{"compound": "intermetallic Ti4MoIr3", "space_group": "#139", "system": "(1 0 0) facet, 6.6 Å thin film", "method": "LDA", "DOS near EF (about ±0.2 eV) [states/eV per atom]": 0.859}
{"compound": "niobium rhodium arsenide NbRhAs", "space_group": "#62", "method": "PET-MAD-S 1.6 (machine-learned potential)", "isotropic shear modulus μ (Hill approximation) [GPa]": 59.75, "polycrystalline Young's modulus (Hill) [GPa]": 163.3, "ω_max(Γ) of the simulation cell [1/cm]": 286.3, "Poisson's ratio νH in the Hill approximation": 0.367, "polycrystalline P-wave velocity [km/s]": 5.397, "isotropic aggregate VS [km/s]": 2.477}
{"compound": "intermetallic La2Pd5Zn2", "space_group": "#123", "method": "r2SCAN", "DOS near EF (about ±0.4 eV) [states/eV per atom]": 0.421}
{"compound": "zinc indium manganese sulfide Zn2In3MnS8", "space_group": "#166", "method": "r2SCAN", "magnetic moment per atom [Bohr magnetons per atom]": 0.29}
{"compound": "intermetallic Rh3Pd", "space_group": "#123", "system": "(1 1 0) facet, 5.7 Å thin film", "method": "r2SCAN+SOC", "work function Φ [eV]": 4.95}
{"compound": "intermetallic Fe3InSnPb", "space_group": "#38", "method": "HSE06", "magnetic moment per atom [Bohr magnetons per atom]": 1.40}
{"compound": "WMoGeSi3", "space_group": "#123", "system": "V_{Si} (q = 0) center (next to 4 Ge, 1 Mo, 1 Si and 4 W), simulation box of 48 atoms", "method": "r2SCAN", "DOS near EF (about ±0.4 eV) [states/eV per atom]": 0.253}
{"compound": "ordered CsCl0.75Br0.25", "space_group": "#139", "system": "(1 0 0) facet, 3.5 Å thin film", "method": "r2SCAN", "computed energy band gap [eV]": 4.93}
{"compound": "CaTl3", "space_group": "Pm-3m", "method": "r2SCAN", "DOS near EF (about ±0.4 eV) [states/eV per atom]": 0.508}
{"compound": "AgAt", "space_group": "F-43m", "system": "(110) surface, 14.1 Å film", "method": "WC", "remark": "doubtful: the cells may differ in a second way, such as a distortion that only some of them made, so their differences needn't come from the stated change", "CBM depth below vacuum [eV]": 4.60}
{"compound": "intermetallic RhAl3", "space_group": "#194", "system": "(0001) facet, 11.6 Å thin film", "method": "PET-MAD-S 1.6 (machine-learned potential)", "E_surf [J/m^2]": 1.62}
{"compound": "CsBC4N4", "space_group": "#15", "system": "V_{B} (q = 0) center, 40-atom supercell, referenced to the pure elements", "method": "optB88-vdW", "remark": "doubtful: it includes the strain energy of another functional's geometry", "E_form [eV]": 4.48}
{"compound": "manganese(II) carbonate", "space_group": "#13", "system": "(0 1 0) facet, 14.3 Å thin film", "method": "r2SCAN", "remark": "not the ground state", "magnetic moment per atom [Bohr magnetons per atom]": 1.00}
{"compound": "intermetallic Pt4In", "space_group": "#74", "system": "(0 0 1) facet, 20.8 Å thin film", "method": "r2SCAN+D3(BJ)-ATM+SOC", "DOS near EF (about ±0.2 eV) [states/eV per atom]": 0.716}
{"compound": "intermetallic La5Ag4", "space_group": "#12", "system": "(0 1 0) facet, 6.0 Å thin film", "method": "vdW-DF-cx", "work function Φ [eV]": 2.38}
{"compound": "Cu3SbSe4", "space_group": "#31", "system": "P_{Se} center (site 1 of 3), 1 in every 16 substituted", "method": "LDA", "remark": "doubtful: it includes the strain energy of another functional's geometry", "substitution energy E_sub [eV]": 0.48}